Formula; Symmetry; Method; Result
lithium thallium cerium selenide LiTlCeSe3; P2_1/m, #11; r2SCAN+rVV10; "electric field gradient (EFG) Vzz at lithium nuclei 0.045 ×10²¹ V/m²; η of the EFG at Li 0.68; Li quadrupolar coupling magnitude 0.044 MHz; highest nuclear quadrupole resonance frequency of lithium 0.024 MHz; electric field gradient (EFG) Vzz at thallium nuclei 4.40 ×10²¹ V/m²; η of the EFG at Tl 0.91"
KSr2YBr8; P2/m; r2SCAN+rVV10; "electric field gradient (EFG) Vzz at potassium nuclei 1.38 ×10²¹ V/m²; η of the EFG at K 0.99; K quadrupolar coupling magnitude 2.02 MHz; highest nuclear quadrupole resonance frequency of potassium 1.16 MHz; electric field gradient (EFG) Vzz at strontium nuclei -1.97 ×10²¹ V/m²; η of the EFG at Sr 0.84"
silver palladium telluride Ag2Pd3Te8; C2/m, #12; r2SCAN+rVV10; "electric field gradient (EFG) Vzz at silver nuclei 4.15 ×10²¹ V/m²; η of the EFG at Ag 0.10"
La-Pd-Ga compound La4Pd3Ga; Pmm2, #25; r2SCAN; "electric field gradient (EFG) Vzz at gallium nuclei -3.64 ×10²¹ V/m²; η of the EFG at Ga 0.99; Ga quadrupolar coupling magnitude 15.0 MHz; highest nuclear quadrupole resonance frequency of gallium 8.66 MHz"
Fe-Cu-Zn compound FeCuZn; I4mm, #107; r2SCAN; "electric field gradient (EFG) Vzz at zinc nuclei -1.81 ×10²¹ V/m²; η of the EFG at Zn 0.00; Zn quadrupolar coupling magnitude 5.34 MHz; highest nuclear quadrupole resonance frequency of zinc 1.60 MHz"
Am1 K2 O12 Te3; R-3m, #166; r2SCAN; "electric field gradient (EFG) Vzz at potassium nuclei 0.21 ×10²¹ V/m²; η of the EFG at K 0.00; K quadrupolar coupling magnitude 0.309 MHz; highest nuclear quadrupole resonance frequency of potassium 0.154 MHz; electric field gradient (EFG) Vzz at tellurium nuclei -19.0 ×10²¹ V/m²; η of the EFG at Te 0.23"
Zr-Rh-Zn compound Zr5RhZn4; P4/mmm, #123; r2SCAN; "electric field gradient (EFG) Vzz at rhodium nuclei -6.25 ×10²¹ V/m²; η of the EFG at Rh 0.00"
EuVO4; I41/a; r2SCAN; "electric field gradient (EFG) Vzz at vanadium nuclei 4.28 ×10²¹ V/m²; η of the EFG at V 0.00; V quadrupolar coupling magnitude 5.38 MHz; highest nuclear quadrupole resonance frequency of vanadium 1.15 MHz; electric field gradient (EFG) Vzz at oxygen nuclei 2.89 ×10²¹ V/m²; η of the EFG at O 0.70"